compound & space group & method & real part of the dielectric function at 633 nm & imaginary part of the dielectric constant at a wavelength of 633 nm \\
\hline
intermetallic Y$_{3}$Ni$_{3}$Al$_{8}$ & C2/m & DFT (r2SCAN) & -0.47 & 21 \\
In2Ga & C2/m & DFT (r2SCAN) & -38 & 22 \\
CSeTiZr & P$\bar{6}$m2 & DFT (r2SCAN) & 1.9 & 10 \\
intermetallic Pd$_{2}$Pt$_{3}$Cu$_{4}$ & C2/m & DFT (r2SCAN) & -13 & 22 \\
intermetallic ScCo$_{2}$Al$_{10}$ & Cmcm & DFT (r2SCAN) & -0.67 & 34 \\
BaAg2O3 & Pmmn & DFT (r2SCAN) & 1.9 & 1.4 \\
intermetallic Ba$_{2}$AgIn$_{4}$Ga$_{3}$ & P$\bar{4}$m2 & DFT (r2SCAN) & -5.5 & 24 \\
strontium nickel iron oxide Sr$_{3}$NiFe$_{2}$O$_{9}$ & P$\bar{3}$m1 & r2SCAN+U & 2.7 & 4.2 \\
intermetallic La$_{3}$Pt$_{2}$AgIn$_{3}$ & P$\bar{6}$2m & DFT (r2SCAN) & -5.3 & 15 \\
copper manganese chromium oxide Cu$_{2}$MnCr$_{3}$O$_{8}$ & R$\bar{3}$m & r2SCAN+U & 4.5 & 3.0 \\
calcium silver silicide Ca$_{6}$Ag$_{5}$Si & Cmmm & DFT (r2SCAN) & -9.6 & 8.1 \\
AsC$_{2}$GaZr$_{4}$ & P$\bar{6}$m2 & DFT (r2SCAN) & 5.8 & 15 \\
gold gallium chloride AuGaCl$_{5}$ & C2/c & r2SCAN+rVV10 & 2.4 & 0.48 \\
palladium tin antimonide PdSnSb & F$\bar{4}$3m & DFT (r2SCAN) & -8.4 & 31 \\
intermetallic BaRhGa$_{4}$ & Pmma & DFT (r2SCAN) & 1.2 & 19 \\
intermetallic Ti$_{5}$Mn$_{4}$Al & P4/mmm & DFT (r2SCAN) & 7.5 & 26 \\